First-principles data

a-HfO₂ (6.7 OH/nm²), reaction O-H* + Hf(MeCp)2Me(OMe) → O-Hf(MeCp)2Me* + MeOH (Hf(MeCp)2Me(OMe) = methoxo(methyl)bis(methylcyclopentadienyl)hafnium) at a full inhibitor layer of ethanol (bound by EtOH + OH* → C2H5O* + H2O; 5.9 per nm²), 1.19 nm² cell, gas at 10 Pa; transition-state theory on ωB97M-V//r2SCAN+rVV10 (remark: not checked against measurements; a surface atom is drawn up, over an unknown barrier; an unconfirmed saddle; one patch of a glass that a learned potential made; with estimated vibrations); Ea(from adsorbed state, 250 °C) in the Arrhenius rate law 2.98 eV; lg(k/s⁻¹) for the reaction starting from the adsorbed state, 250 °C -17.9; log10 of the backward rate constant (s⁻¹) at 250 °C 4.3; log10 of the probability of reaction per gas-surface collision at 250 °C -27.9